Relaxed structures from a DFT study of interstitial H at the coincidence interface of RuAl(110) with O-terminated α-quartz SiO2(0001)

They can include metastable forms and reference structures, such as a clean host or a free molecule. Learned potentials proposed many of the starting structures, and made any amorphous part.

A slab (Al66HO72Ru66Si30, net moment 1.6 μB), relaxed in r2SCAN with the first 38 atoms held:
235
Lattice="0 8.4365 0 -14.9137 0 0 0 0 36.77" pbc="T T F"
Si -7.204 1.386 15.148
Si -12.244 1.448 15.185
Si -4.684 5.603 15.159
Si -9.737 5.685 15.162
Si -14.626 5.866 15.25
Si -2.287 1.564 15.309
O -5.94 1.934 15.997
O -3.353 5.96 16.013
O -13.342 0.714 16.137
O -10.944 1.733 16.104
O -10.786 4.905 16.141
O -5.75 5.009 16.231
O -13.321 6.007 16.181
O -8.534 6.11 16.173
O -8.107 0.61 16.287
O -1.005 1.626 16.315
O -3.445 1.168 16.419
O -0.766 5.387 16.441
Al -2.356 5.418 17.439
Al -5.171 1.172 17.478
Al -14.395 1.254 17.497
Ru -10.044 3.383 17.598
Ru -6.549 3.363 17.613
Al -11.093 0.989 17.743
Al -8.234 5.227 17.739
Al -11.251 5.661 17.727
Ru -9.485 7.542 17.656
Ru -12.856 7.611 17.681
Ru -3.693 7.573 17.708
Al -8.305 1.555 17.815
Ru -0.801 3.388 17.809
Al -14.129 5.356 17.78
Ru -6.838 7.683 17.772
Al -2.236 1.227 17.909
Ru -3.743 3.349 17.896
Al -5.337 5.646 17.859
Ru -0.823 7.485 17.901
Ru -12.723 3.238 17.984
O -13.851 2.837 6.517
O -3.941 2.79 6.521
O -1.364 6.99 6.505
O -8.907 2.72 6.586
O -11.408 6.956 6.597
O -6.419 6.984 6.592
O -14.808 1.983 7.497
O -4.862 2.013 7.596
O -12.311 6.102 7.625
O -2.321 6.217 7.552
O -9.785 1.904 7.669
O -7.321 6.194 7.673
Si -13.894 3.189 8.094
Si -8.885 3.176 8.137
Si -3.904 3.239 8.073
Si -6.386 7.439 8.143
Si -1.371 7.437 8.058
Si -11.425 7.354 8.165
O -2.025 0.365 8.55
O -9.603 4.502 8.649
O -4.53 4.609 8.583
O -12.162 0.229 8.694
O -7.048 0.356 8.652
O -14.597 4.506 8.655
O -2.671 2.876 9.045
O -12.681 2.799 9.083
O -7.62 2.885 9.101
O -10.179 7.028 9.141
O -5.139 7.108 9.113
O -0.158 7.074 9.058
Si -2.125 1.498 9.687
Si -14.579 5.692 9.74
Si -4.608 5.717 9.747
Si -12.166 1.428 9.769
Si -7.103 1.506 9.777
Si -9.632 5.644 9.784
O -10.678 1.66 10.346
O -13.098 5.896 10.349
O -0.685 1.807 10.356
O -8.163 5.87 10.413
O -3.164 5.988 10.425
O -5.651 1.749 10.45
O -3.145 0.979 10.832
O -8.156 1.052 10.917
O -5.642 5.191 10.875
O -13.167 1.052 10.992
O -10.643 5.183 10.966
O -0.664 5.326 10.961
Si -4.582 1.187 11.531
Si -9.639 1.251 11.516
Si -7.1 5.387 11.538
Si -14.644 1.339 11.579
Si -12.116 5.461 11.561
Si -2.138 5.507 11.582
O -5.074 8.215 12.142
O -0.335 0.001 12.245
O -7.547 3.987 12.211
O -2.607 4.08 12.176
O -10.073 8.299 12.212
O -12.646 4.135 12.306
O -9.653 2.456 12.592
O -12.094 6.667 12.632
O -4.42 2.252 12.741
O -14.619 2.487 12.719
O -7.03 6.534 12.672
O -2.111 6.602 12.781
Si -8.616 3.459 13.312
Si -3.534 3.455 13.337
Si -6.039 7.633 13.307
Si -11.106 7.738 13.32
Si -13.642 3.555 13.438
Si -1.216 7.782 13.425
O -6.903 0.408 13.913
O -11.974 0.524 13.895
O -4.506 4.581 13.928
O -9.375 4.741 13.912
O -14.522 4.74 14.098
O -2.161 0.431 14.164
O -7.919 2.688 14.529
O -5.181 6.995 14.502
O -10.321 7.053 14.541
O -12.827 2.853 14.633
O -2.597 2.951 14.567
O -0.221 7.22 14.566
Ru -12.732 1.353 19.648
Ru -6.72 1.248 19.701
Ru -3.725 5.442 19.713
Ru -9.725 5.492 19.738
Ru -0.83 5.543 19.743
Ru -0.732 1.232 19.795
Ru -9.741 1.259 19.777
Ru -3.824 1.292 19.782
Al -8.246 3.376 19.761
Al -5.328 3.402 19.849
Ru -12.699 5.441 19.76
Ru -6.783 5.498 19.777
Al -11.22 7.583 19.754
Al -5.241 7.584 19.803
Al -14.319 3.423 19.929
Al -11.104 3.402 19.913
Al -2.228 3.352 19.894
Al -14.136 7.593 19.855
Al -8.261 7.599 19.858
Al -2.347 7.637 19.879
Al -8.217 1.248 21.876
Al -14.182 1.265 21.915
Al -11.239 1.277 21.892
Al -5.293 1.275 21.909
Al -2.283 1.257 21.893
Ru -12.711 3.38 21.925
Ru -9.696 3.365 21.944
Ru -6.781 3.382 21.896
Ru -3.778 3.369 21.916
Al -14.214 5.491 21.895
Al -11.205 5.477 21.901
Al -8.259 5.503 21.903
Al -5.249 5.475 21.873
Al -2.291 5.491 21.913
Ru -12.692 7.591 21.896
Ru -9.748 7.601 21.912
Ru -6.743 7.587 21.925
Ru -3.792 7.595 21.922
Ru -0.78 7.592 21.91
Ru -0.796 3.374 21.972
Ru -12.715 1.243 24.03
Ru -9.728 1.28 24.023
Ru -6.759 1.263 24.022
Ru -3.773 1.263 24.005
Ru -0.787 1.262 24.012
Al -14.162 3.373 24.037
Al -11.24 3.374 24.02
Al -8.213 3.377 24.045
Al -5.293 3.371 23.998
Al -2.301 3.374 24.033
Ru -12.719 5.503 24.025
Ru -9.73 5.467 24.037
Ru -6.746 5.487 24.011
Ru -3.782 5.486 24.011
Ru -0.785 5.484 24.013
Al -14.222 7.591 24.017
Al -11.212 7.592 24.025
Al -8.266 7.591 24.034
Al -5.258 7.595 24.043
Al -2.271 7.59 24.02
Al -8.238 1.235 26.094
Al -14.228 1.291 26.101
Al -11.219 1.266 26.064
Al -5.249 1.256 26.112
Al -2.276 1.255 26.099
Ru -3.829 3.375 26.089
Ru -0.763 3.375 26.104
Al -14.225 5.46 26.102
Al -11.221 5.492 26.068
Al -8.231 5.521 26.092
Al -5.255 5.493 26.121
Al -2.277 5.493 26.104
Ru -6.75 7.594 26.144
Ru -3.735 7.59 26.135
Ru -12.621 3.377 26.245
Ru -9.687 3.379 26.24
Ru -6.812 3.377 26.207
Ru -12.784 7.595 26.217
Ru -9.829 7.6 26.247
Ru -0.737 7.591 26.199
Al -2.308 3.372 27.982
Ru -9.75 1.2 28.192
Ru -12.684 1.331 28.155
Ru -6.744 1.292 28.241
Al -14.326 3.368 28.225
Al -5.234 3.375 28.193
Ru -12.679 5.407 28.156
Ru -9.735 5.554 28.194
Al -8.159 7.589 28.209
Al -5.233 7.589 28.155
Ru -3.732 1.262 28.316
Ru -0.811 1.251 28.279
Ru -6.756 5.447 28.256
Ru -3.735 5.482 28.326
Ru -0.807 5.486 28.283
Al -2.247 7.587 28.252
Ru -8.392 3.371 28.413
Ru -14.092 7.587 28.438
Ru -11.502 7.577 28.443
Ru -10.971 3.368 28.477
Al -5.264 1.239 30.13
Al -5.279 5.51 30.134
Al -8.206 1.035 30.172
Al -14.15 1.178 30.16
Al -2.234 1.975 30.218
Ru -12.796 3.365 30.228
Al -2.23 4.765 30.219
Al -14.134 5.567 30.159
Al -8.255 5.711 30.213
Al -11.26 1.292 30.281
Al -11.21 5.419 30.292
Ru -9.874 7.619 30.287
H -10.774 8.361 31.532

A slab (Al66HO72Ru66Si30, net moment 1.9 μB), relaxed in r2SCAN with the first 38 atoms held:
235
Lattice="0 8.4365 0 -14.9137 0 0 0 0 36.77" pbc="T T F"
Si -7.204 1.386 15.148
Si -12.244 1.448 15.185
Si -4.684 5.603 15.159
Si -9.737 5.685 15.162
Si -14.626 5.866 15.25
Si -2.287 1.564 15.309
O -5.94 1.934 15.997
O -3.353 5.96 16.013
O -13.342 0.714 16.137
O -10.944 1.733 16.104
O -10.786 4.905 16.141
O -5.75 5.009 16.231
O -13.321 6.007 16.181
O -8.534 6.11 16.173
O -8.107 0.61 16.287
O -1.005 1.626 16.315
O -3.445 1.168 16.419
O -0.766 5.387 16.441
Al -2.356 5.418 17.439
Al -5.171 1.172 17.478
Al -14.395 1.254 17.497
Ru -10.044 3.383 17.598
Ru -6.549 3.363 17.613
Al -11.093 0.989 17.743
Al -8.234 5.227 17.739
Al -11.251 5.661 17.727
Ru -9.485 7.542 17.656
Ru -12.856 7.611 17.681
Ru -3.693 7.573 17.708
Al -8.305 1.555 17.815
Ru -0.801 3.388 17.809
Al -14.129 5.356 17.78
Ru -6.838 7.683 17.772
Al -2.236 1.227 17.909
Ru -3.743 3.349 17.896
Al -5.337 5.646 17.859
Ru -0.823 7.485 17.901
Ru -12.723 3.238 17.984
O -13.85 2.839 6.516
O -3.939 2.79 6.52
O -1.364 6.989 6.505
O -8.907 2.719 6.586
O -11.407 6.955 6.597
O -6.419 6.983 6.592
O -14.807 1.984 7.495
O -4.86 2.014 7.595
O -12.311 6.102 7.625
O -2.322 6.218 7.552
O -9.784 1.904 7.669
O -7.321 6.194 7.673
Si -13.894 3.19 8.093
Si -8.885 3.176 8.137
Si -3.903 3.24 8.072
Si -6.386 7.44 8.143
Si -1.37 7.438 8.057
Si -11.424 7.354 8.165
O -2.023 0.367 8.548
O -9.603 4.503 8.648
O -4.53 4.61 8.582
O -12.162 0.229 8.693
O -7.046 0.358 8.65
O -14.597 4.506 8.655
O -2.67 2.877 9.045
O -12.681 2.799 9.082
O -7.62 2.885 9.101
O -10.179 7.028 9.141
O -5.139 7.108 9.113
O -0.158 7.074 9.058
Si -2.125 1.498 9.686
Si -14.579 5.693 9.74
Si -4.608 5.717 9.746
Si -12.166 1.428 9.768
Si -7.102 1.507 9.776
Si -9.632 5.644 9.783
O -10.678 1.659 10.346
O -13.098 5.897 10.348
O -0.686 1.807 10.356
O -8.163 5.869 10.413
O -3.164 5.987 10.425
O -5.651 1.75 10.451
O -3.145 0.978 10.83
O -8.156 1.051 10.915
O -5.642 5.191 10.875
O -13.168 1.052 10.991
O -10.643 5.183 10.966
O -0.664 5.326 10.96
Si -4.581 1.187 11.531
Si -9.639 1.252 11.515
Si -7.1 5.387 11.538
Si -14.644 1.339 11.578
Si -12.116 5.462 11.561
Si -2.138 5.508 11.582
O -5.073 8.215 12.143
O -0.334 0.001 12.245
O -7.545 3.987 12.213
O -2.606 4.081 12.177
O -10.071 8.3 12.214
O -12.646 4.136 12.306
O -9.652 2.458 12.59
O -12.093 6.668 12.631
O -4.418 2.253 12.74
O -14.618 2.487 12.718
O -7.029 6.535 12.671
O -2.111 6.603 12.781
Si -8.616 3.459 13.312
Si -3.534 3.455 13.337
Si -6.039 7.633 13.307
Si -11.106 7.739 13.321
Si -13.642 3.555 13.438
Si -1.216 7.783 13.425
O -6.902 0.408 13.913
O -11.974 0.524 13.894
O -4.506 4.581 13.928
O -9.375 4.741 13.912
O -14.522 4.74 14.098
O -2.16 0.431 14.164
O -7.921 2.687 14.529
O -5.181 6.995 14.502
O -10.321 7.053 14.541
O -12.827 2.853 14.633
O -2.597 2.951 14.567
O -0.221 7.22 14.566
Ru -12.733 1.353 19.648
Ru -6.719 1.249 19.701
Ru -3.725 5.443 19.716
Ru -9.724 5.491 19.736
Ru -0.831 5.542 19.743
Ru -0.734 1.233 19.796
Ru -9.741 1.26 19.774
Ru -3.822 1.292 19.784
Al -8.243 3.376 19.762
Al -5.324 3.401 19.85
Ru -12.701 5.44 19.759
Ru -6.78 5.498 19.777
Al -11.22 7.582 19.751
Al -5.238 7.585 19.802
Al -14.321 3.422 19.932
Al -11.106 3.402 19.913
Al -2.23 3.352 19.897
Al -14.139 7.593 19.854
Al -8.26 7.599 19.856
Al -2.347 7.637 19.882
Al -8.213 1.25 21.869
Al -14.186 1.266 21.914
Al -11.24 1.278 21.886
Al -5.288 1.276 21.911
Al -2.283 1.257 21.897
Ru -12.716 3.38 21.928
Ru -9.695 3.365 21.938
Ru -6.772 3.383 21.9
Ru -3.777 3.368 21.926
Al -14.22 5.49 21.893
Al -11.206 5.476 21.893
Al -8.255 5.503 21.897
Al -5.243 5.476 21.876
Al -2.292 5.492 21.917
Ru -12.692 7.591 21.891
Ru -9.748 7.602 21.906
Ru -6.739 7.588 21.92
Ru -3.791 7.596 21.926
Ru -0.78 7.593 21.913
Ru -0.8 3.374 21.98
Ru -12.717 1.246 24.02
Ru -9.723 1.279 24.008
Ru -6.758 1.267 24.016
Ru -3.77 1.263 24.016
Ru -0.789 1.265 24.015
Al -11.237 3.373 24.02
Al -8.215 3.377 24.039
Al -5.274 3.372 24.029
Ru -12.724 5.499 24.013
Ru -9.728 5.467 24.017
Ru -6.742 5.482 24.007
Ru -3.777 5.488 24.022
Ru -0.787 5.484 24.018
Al -14.217 7.591 24.015
Al -11.213 7.591 24.017
Al -8.263 7.59 24.024
Al -5.261 7.595 24.041
Al -2.266 7.591 24.028
Al -14.179 3.373 24.059
Al -2.3 3.375 24.058
Al -11.22 1.264 26.031
Al -11.227 5.485 26.024
Al -8.234 1.233 26.085
Al -14.227 1.299 26.085
Al -5.264 1.272 26.11
Al -2.274 1.262 26.115
Ru -3.793 3.377 26.147
Al -14.226 5.453 26.094
Al -8.23 5.517 26.073
Al -5.259 5.481 26.122
Al -2.273 5.49 26.127
Ru -6.759 7.595 26.135
Ru -3.744 7.593 26.133
Ru -12.623 3.371 26.243
Ru -9.683 3.375 26.24
Ru -6.819 3.374 26.194
Ru -0.789 3.377 26.155
Ru -12.77 7.596 26.236
Ru -9.826 7.591 26.231
Ru -0.719 7.594 26.194
Ru -9.78 1.192 28.135
Ru -12.675 1.335 28.132
Ru -12.659 5.409 28.125
Ru -9.777 5.55 28.128
Al -5.242 7.583 28.133
Al -14.302 3.38 28.233
Al -5.28 3.386 28.185
Al -2.296 3.391 28.18
Ru -6.778 5.469 28.236
Al -8.158 7.596 28.218
Al -2.253 7.58 28.189
Ru -0.774 1.247 28.264
Ru -6.758 1.283 28.26
Ru -3.772 1.264 28.304
Ru -3.754 5.487 28.341
Ru -0.783 5.501 28.299
Ru -8.388 3.37 28.445
Ru -14.058 7.582 28.442
Ru -10.961 3.373 28.483
Ru -11.483 7.588 28.472
Al -2.243 1.287 30.132
Al -5.315 5.539 30.117
Al -14.086 5.571 30.143
Al -14.091 1.139 30.168
Al -5.301 1.204 30.155
Al -8.352 1.369 30.165
Ru -12.759 3.362 30.211
Al -8.346 5.377 30.159
Ru -9.686 7.589 30.206
Al -11.226 1.254 30.265
Al -11.221 5.479 30.265
Al -2.242 5.487 30.266
H -2.184 5.542 31.861

A slab (Al66HO72Ru66Si30, net moment 1.1 μB), relaxed in r2SCAN with the first 38 atoms held:
235
Lattice="0 8.4365 0 -14.9137 0 0 0 0 36.77" pbc="T T F"
Si -7.204 1.386 15.148
Si -12.244 1.448 15.185
Si -4.684 5.603 15.159
Si -9.737 5.685 15.162
Si -14.626 5.866 15.25
Si -2.287 1.564 15.309
O -5.94 1.934 15.997
O -3.353 5.96 16.013
O -13.342 0.714 16.137
O -10.944 1.733 16.104
O -10.786 4.905 16.141
O -5.75 5.009 16.231
O -13.321 6.007 16.181
O -8.534 6.11 16.173
O -8.107 0.61 16.287
O -1.005 1.626 16.315
O -3.445 1.168 16.419
O -0.766 5.387 16.441
Al -2.356 5.418 17.439
Al -5.171 1.172 17.478
Al -14.395 1.254 17.497
Ru -10.044 3.383 17.598
Ru -6.549 3.363 17.613
Al -11.093 0.989 17.743
Al -8.234 5.227 17.739
Al -11.251 5.661 17.727
Ru -9.485 7.542 17.656
Ru -12.856 7.611 17.681
Ru -3.693 7.573 17.708
Al -8.305 1.555 17.815
Ru -0.801 3.388 17.809
Al -14.129 5.356 17.78
Ru -6.838 7.683 17.772
Al -2.236 1.227 17.909
Ru -3.743 3.349 17.896
Al -5.337 5.646 17.859
Ru -0.823 7.485 17.901
Ru -12.723 3.238 17.984
O -13.852 2.839 6.518
O -3.941 2.79 6.521
O -1.363 6.991 6.505
O -8.908 2.72 6.587
O -11.408 6.957 6.598
O -6.42 6.984 6.593
O -14.809 1.985 7.498
O -4.862 2.015 7.597
O -12.313 6.104 7.625
O -2.322 6.22 7.552
O -9.786 1.905 7.67
O -7.323 6.195 7.674
Si -13.895 3.191 8.095
Si -8.887 3.177 8.138
Si -3.904 3.241 8.073
Si -6.387 7.441 8.143
Si -1.371 7.44 8.058
Si -11.426 7.356 8.166
O -2.025 0.368 8.549
O -9.604 4.504 8.649
O -4.53 4.611 8.582
O -12.163 0.231 8.694
O -7.048 0.358 8.651
O -14.597 4.508 8.654
O -2.672 2.878 9.046
O -12.683 2.801 9.084
O -7.622 2.886 9.102
O -10.181 7.029 9.143
O -5.14 7.109 9.114
O -0.159 7.077 9.059
Si -2.126 1.499 9.687
Si -14.58 5.694 9.74
Si -4.609 5.718 9.747
Si -12.167 1.43 9.77
Si -7.104 1.507 9.777
Si -9.634 5.645 9.784
O -10.68 1.661 10.347
O -0.687 1.808 10.358
O -13.1 5.9 10.35
O -8.165 5.871 10.415
O -3.166 5.988 10.427
O -5.653 1.75 10.452
O -3.147 0.979 10.831
O -8.158 1.05 10.916
O -5.645 5.19 10.874
O -13.169 1.053 10.993
O -10.645 5.183 10.966
O -0.666 5.326 10.96
Si -4.583 1.187 11.532
Si -9.641 1.251 11.516
Si -7.102 5.386 11.538
Si -14.646 1.338 11.579
Si -12.118 5.461 11.562
Si -2.14 5.507 11.582
O -5.075 8.214 12.142
O -0.337 -0.001 12.243
O -7.548 3.986 12.211
O -2.607 4.08 12.176
O -10.075 8.298 12.211
O -12.65 4.133 12.303
O -9.653 2.455 12.593
O -12.094 6.664 12.636
O -4.42 2.252 12.741
O -14.621 2.484 12.722
O -7.03 6.533 12.673
O -2.112 6.601 12.783
Si -8.617 3.458 13.312
Si -3.534 3.455 13.337
Si -6.039 7.632 13.307
Si -11.107 7.738 13.321
Si -13.643 3.554 13.438
Si -1.217 7.782 13.425
O -6.903 0.408 13.913
O -11.975 0.523 13.895
O -4.506 4.581 13.928
O -9.376 4.74 13.912
O -14.522 4.74 14.098
O -2.161 0.431 14.164
O -7.919 2.688 14.529
O -5.181 6.996 14.503
O -10.319 7.054 14.541
O -12.826 2.854 14.633
O -2.597 2.951 14.567
O -0.221 7.22 14.565
Ru -12.732 1.354 19.649
Ru -6.719 1.248 19.701
Ru -3.725 5.441 19.713
Ru -9.725 5.491 19.736
Ru -0.831 5.542 19.743
Ru -0.732 1.233 19.795
Ru -9.741 1.26 19.775
Ru -3.824 1.293 19.782
Al -8.244 3.376 19.761
Ru -12.7 5.44 19.761
Ru -6.782 5.498 19.776
Al -11.221 7.583 19.751
Al -5.238 7.583 19.8
Al -14.319 3.423 19.933
Al -11.106 3.402 19.914
Al -5.327 3.402 19.85
Al -2.227 3.352 19.898
Al -14.136 7.593 19.854
Al -8.262 7.598 19.856
Al -2.347 7.637 19.88
Al -8.216 1.249 21.871
Al -14.186 1.266 21.916
Al -11.236 1.279 21.889
Al -5.289 1.276 21.914
Al -2.282 1.257 21.895
Ru -12.714 3.381 21.932
Ru -9.695 3.365 21.939
Ru -6.775 3.382 21.9
Ru -3.777 3.369 21.924
Al -14.22 5.49 21.898
Al -11.2 5.476 21.899
Al -8.259 5.503 21.899
Al -5.246 5.475 21.876
Al -2.29 5.492 21.915
Ru -12.691 7.591 21.896
Ru -9.75 7.601 21.904
Ru -6.741 7.587 21.916
Ru -3.792 7.595 21.919
Ru -0.775 7.592 21.907
Ru -0.797 3.374 21.98
Ru -12.714 1.246 24.021
Ru -9.722 1.28 24.017
Ru -6.764 1.266 24.018
Ru -3.768 1.264 24.013
Ru -0.789 1.267 24.016
Al -11.232 3.374 24.025
Al -8.218 3.376 24.044
Al -5.278 3.371 24.024
Ru -12.718 5.501 24.015
Ru -9.723 5.467 24.034
Ru -6.749 5.481 24.01
Ru -3.778 5.488 24.02
Ru -0.791 5.484 24.022
Al -14.22 7.592 24.015
Al -11.206 7.591 24.022
Al -8.271 7.589 24.014
Al -5.267 7.595 24.027
Al -2.255 7.593 24.003
Al -14.177 3.374 24.06
Al -2.3 3.375 24.054
Al -11.219 1.263 26.036
Al -11.227 5.485 26.041
Al -8.229 1.239 26.102
Al -14.222 1.296 26.083
Al -5.266 1.272 26.1
Al -2.277 1.27 26.117
Ru -3.798 3.383 26.14
Al -14.218 5.452 26.083
Al -8.213 5.506 26.109
Al -5.269 5.474 26.12
Al -2.292 5.479 26.136
Ru -6.779 7.588 26.119
Ru -3.722 7.586 26.094
Ru -12.623 3.372 26.247
Ru -6.813 3.376 26.199
Ru -0.789 3.376 26.153
Ru -12.768 7.593 26.226
Ru -9.821 7.591 26.245
Ru -0.722 7.592 26.195
Ru -9.679 3.377 26.253
Al -5.226 7.613 27.995
Ru -9.78 1.193 28.14
Ru -12.674 1.337 28.138
Ru -12.678 5.411 28.139
Ru -9.766 5.552 28.142
Al -5.287 3.292 28.169
Al -14.304 3.374 28.232
Al -2.314 3.389 28.163
Ru -0.782 5.507 28.246
Al -8.139 7.587 28.239
Al -2.282 7.59 28.177
Ru -0.777 1.245 28.252
Ru -6.745 1.264 28.292
Ru -3.777 1.263 28.309
Ru -6.722 5.47 28.349
Ru -3.825 5.491 28.425
Ru -14.057 7.596 28.43
Ru -10.957 3.376 28.493
Ru -8.376 3.366 28.461
Ru -11.481 7.59 28.462
H -5.259 4.818 29.254
Al -2.254 1.281 30.136
Al -5.272 0.702 30.203
Al -14.117 1.17 30.161
Al -8.351 1.354 30.164
Ru -12.76 3.376 30.209
Al -8.37 5.39 30.184
Al -2.207 5.484 30.162
Al -14.117 5.581 30.16
Ru -9.7 7.598 30.218
Al -11.234 1.254 30.268
Al -11.237 5.5 30.266
Al -5.511 6.493 30.358

A slab (Al66HO72Ru66Si30, net moment 2.1 μB), relaxed in r2SCAN with the first 38 atoms held:
235
Lattice="0 8.4365 0 -14.9137 0 0 0 0 36.77" pbc="T T F"
Si -7.204 1.386 15.148
Si -12.244 1.448 15.185
Si -4.684 5.603 15.159
Si -9.737 5.685 15.162
Si -14.626 5.866 15.25
Si -2.287 1.564 15.309
O -5.94 1.934 15.997
O -3.353 5.96 16.013
O -13.342 0.714 16.137
O -10.944 1.733 16.104
O -10.786 4.905 16.141
O -5.75 5.009 16.231
O -13.321 6.007 16.181
O -8.534 6.11 16.173
O -8.107 0.61 16.287
O -1.005 1.626 16.315
O -3.445 1.168 16.419
O -0.766 5.387 16.441
Al -2.356 5.418 17.439
Al -5.171 1.172 17.478
Al -14.395 1.254 17.497
Ru -10.044 3.383 17.598
Ru -6.549 3.363 17.613
Al -11.093 0.989 17.743
Al -8.234 5.227 17.739
Al -11.251 5.661 17.727
Ru -9.485 7.542 17.656
Ru -12.856 7.611 17.681
Ru -3.693 7.573 17.708
Al -8.305 1.555 17.815
Ru -0.801 3.388 17.809
Al -14.129 5.356 17.78
Ru -6.838 7.683 17.772
Al -2.236 1.227 17.909
Ru -3.743 3.349 17.896
Al -5.337 5.646 17.859
Ru -0.823 7.485 17.901
Ru -12.723 3.238 17.984
O -13.85 2.839 6.516
O -3.94 2.79 6.52
O -1.364 6.989 6.504
O -8.907 2.719 6.586
O -11.407 6.955 6.597
O -6.419 6.984 6.591
O -14.807 1.984 7.495
O -4.861 2.014 7.595
O -12.311 6.102 7.625
O -2.321 6.218 7.551
O -9.785 1.904 7.669
O -7.321 6.194 7.673
Si -13.894 3.189 8.093
Si -8.885 3.176 8.137
Si -3.903 3.24 8.072
Si -6.386 7.44 8.142
Si -1.37 7.437 8.057
Si -11.424 7.354 8.165
O -2.024 0.367 8.549
O -9.602 4.503 8.647
O -4.53 4.609 8.582
O -12.162 0.229 8.693
O -7.047 0.357 8.651
O -14.597 4.506 8.655
O -2.67 2.877 9.045
O -12.681 2.799 9.082
O -7.62 2.885 9.1
O -10.179 7.028 9.141
O -5.139 7.108 9.112
O -0.158 7.074 9.058
Si -2.125 1.498 9.686
Si -14.579 5.692 9.739
Si -4.608 5.717 9.746
Si -12.166 1.428 9.768
Si -7.102 1.506 9.776
Si -9.632 5.644 9.783
O -10.678 1.659 10.346
O -13.098 5.897 10.348
O -0.686 1.807 10.356
O -8.163 5.869 10.413
O -3.164 5.987 10.425
O -5.651 1.749 10.45
O -3.145 0.978 10.83
O -8.156 1.051 10.916
O -5.642 5.191 10.874
O -13.168 1.052 10.991
O -10.643 5.183 10.965
O -0.664 5.326 10.96
Si -4.581 1.187 11.531
Si -9.639 1.252 11.515
Si -7.1 5.387 11.538
Si -14.644 1.339 11.578
Si -12.116 5.462 11.56
Si -2.138 5.508 11.582
O -5.073 8.215 12.143
O -0.335 0.001 12.245
O -7.546 3.987 12.212
O -2.606 4.081 12.176
O -10.071 8.3 12.213
O -12.645 4.136 12.306
O -9.653 2.457 12.59
O -12.093 6.668 12.631
O -4.419 2.253 12.74
O -14.618 2.487 12.718
O -7.029 6.535 12.671
O -2.111 6.603 12.781
Si -8.616 3.459 13.312
Si -3.534 3.455 13.337
Si -6.039 7.633 13.307
Si -11.106 7.739 13.32
Si -13.642 3.555 13.438
Si -1.216 7.783 13.425
O -6.902 0.408 13.913
O -11.974 0.524 13.894
O -4.506 4.581 13.928
O -9.375 4.741 13.912
O -14.522 4.74 14.098
O -2.161 0.431 14.164
O -7.92 2.687 14.529
O -5.181 6.995 14.503
O -10.321 7.053 14.541
O -12.827 2.853 14.633
O -2.597 2.951 14.567
O -0.221 7.22 14.565
Ru -12.732 1.354 19.647
Ru -6.72 1.249 19.701
Ru -3.726 5.443 19.715
Ru -9.724 5.491 19.737
Ru -0.831 5.543 19.742
Ru -0.733 1.232 19.794
Ru -9.74 1.259 19.776
Ru -3.824 1.292 19.784
Al -8.245 3.376 19.761
Ru -12.699 5.44 19.759
Ru -6.782 5.498 19.777
Al -11.221 7.583 19.753
Al -5.241 7.584 19.803
Al -14.319 3.422 19.931
Al -11.103 3.402 19.914
Al -5.327 3.401 19.85
Al -2.23 3.352 19.894
Al -14.137 7.593 19.854
Al -8.259 7.599 19.858
Al -2.348 7.637 19.881
Al -8.212 1.247 21.873
Al -14.183 1.267 21.912
Al -11.24 1.277 21.888
Al -5.294 1.276 21.912
Al -2.284 1.256 21.894
Ru -12.709 3.38 21.927
Ru -9.694 3.365 21.947
Ru -6.781 3.383 21.9
Ru -3.779 3.369 21.921
Al -14.217 5.489 21.89
Al -11.204 5.477 21.896
Al -8.256 5.504 21.901
Al -5.25 5.474 21.874
Al -2.292 5.492 21.913
Ru -12.693 7.591 21.893
Ru -9.747 7.602 21.91
Ru -6.74 7.587 21.925
Ru -3.795 7.595 21.924
Ru -0.779 7.593 21.911
Ru -0.799 3.373 21.973
Ru -12.717 1.244 24.023
Ru -9.723 1.28 24.011
Ru -6.76 1.267 24.026
Ru -3.774 1.264 24.008
Ru -0.787 1.263 24.01
Al -14.166 3.373 24.037
Al -11.238 3.374 24.035
Al -5.294 3.371 24.012
Al -2.297 3.374 24.04
Ru -12.722 5.501 24.015
Ru -9.727 5.468 24.025
Ru -6.746 5.483 24.014
Ru -3.783 5.486 24.012
Ru -0.784 5.485 24.011
Al -14.22 7.592 24.019
Al -11.213 7.592 24.018
Al -8.262 7.59 24.033
Al -5.263 7.595 24.048
Al -2.269 7.59 24.02
Al -8.212 3.377 24.056
Al -11.224 1.271 26.034
Al -11.235 5.477 26.035
Al -8.241 1.235 26.096
Al -14.231 1.285 26.096
Al -5.254 1.261 26.119
Al -2.274 1.256 26.099
Ru -3.823 3.375 26.096
Ru -0.755 3.375 26.113
Al -14.226 5.463 26.096
Al -8.231 5.514 26.092
Al -5.258 5.488 26.122
Al -2.275 5.492 26.1
Ru -6.753 7.594 26.148
Ru -3.733 7.592 26.133
Ru -9.678 3.376 26.247
Ru -6.827 3.373 26.237
Ru -12.773 7.594 26.236
Ru -9.834 7.59 26.231
Ru -0.734 7.591 26.199
Ru -12.635 3.372 26.256
Al -2.303 3.374 27.985
Ru -9.8 1.193 28.138
Ru -12.687 1.334 28.137
Ru -12.689 5.414 28.139
Ru -9.799 5.555 28.134
Ru -6.746 1.277 28.249
Al -5.241 3.375 28.194
Ru -6.746 5.473 28.249
Al -8.161 7.593 28.217
Al -5.222 7.594 28.156
Ru -3.728 1.266 28.317
Ru -0.811 1.252 28.279
Al -14.324 3.373 28.259
Ru -3.729 5.482 28.319
Ru -0.81 5.494 28.28
Al -2.248 7.592 28.252
Ru -14.088 7.592 28.443
Ru -10.98 3.376 28.484
Ru -8.391 3.374 28.528
Ru -11.496 7.591 28.47
Al -5.259 1.244 30.129
Al -8.322 1.314 30.143
Al -8.322 5.433 30.142
Al -5.261 5.502 30.13
Al -14.138 1.222 30.152
Al -2.225 1.977 30.219
Ru -12.734 3.371 30.232
H -8.478 3.374 30.247
Al -2.226 4.767 30.218
Al -14.139 5.52 30.153
Ru -9.691 7.591 30.217
Al -11.246 1.234 30.269
Al -11.245 5.511 30.27
